First-principles data

Crystal & Space group & Method & Formation energy [eV/atom] \\
\hline
Mg4Ag2Al & R-3m & r²SCAN & -0.07 \\
BaPdAgSb2 & P4/nmm & r2SCAN+rVV10 & -0.68 \\
La$_2$RhSe & R$\bar{3}$m & r2SCAN+rVV10 & -1.45 \\
CaAg$_2$GeS$_4$ & I$\bar{4}$2m & r²SCAN & -0.81 \\
Au1 N1 Sc2 Y1 & P4/mmm & r²SCAN & -1.23 \\
Zr$_2$SiAs$_3$ & P$\bar{4}$m2 & r²SCAN & -0.90 \\
Zr$_2$AgC & R$\bar{3}$m & r²SCAN & -0.51 \\
NiCr5S8 & P-1 & r²SCAN & -0.96 \\